Within vdW-DF3-opt2, AsBi3P2 (Cm, #8) is found to have a formation energy of 0.11 eV/atom.
YTiIr2 (P4/mmm, #123) was studied in vdW-DF-cx, where its density of states within about 0.2 eV of the Fermi level equals 0.806 states/eV per atom and its mean Fermi velocity equals 3.143 10⁵ m/s.
caesium niobate (CsNbO3) (P4mm, #99) was studied in MACE-MPA-0 (machine-learned potential) (remark: without LO-TO splitting), where its highest zone-center phonon frequency equals 812 cm-1.
Mn4FeGa (C2/m, #12) was studied in GGA-PBEsol (remark: doubtful), where its net magnetic moment equals 0.46 μB/atom.